Cd3MgZn2Se5Te (Cm) / AM05 (remark: doubtful: it includes the strain energy of another functional's geometry) / energy of mixing from Cd3Zn3Se5Te and Cd3Mg3Se5Te in the Cm structure: -8.061 meV/atom